r2SCAN+rVV10 gives K2CrNpSe4 in P2/m a calculated energy band gap of 0.00 eV. HSE06 predicts that PaHI6 in C2/m, monoclinic has a calculated energy band gap of 2.17 eV. GW (G0W0 from r2SCAN) gives SrCaGe2N4 in I-4, tetragonal a calculated energy band gap of 4.17 eV. HSE06 gives GdBi2AuO6 in P2/m, monoclinic a calculated energy band gap of 2.16 eV.